Computed values

Task: estimate the rMS-RPBEl result for Li substituting for Sn in AuSnBi (space group P3m1) (1 in 9) (remark: doubtful: it includes the strain energy of another functional's geometry).
Answer: energy of substitution -0.1 eV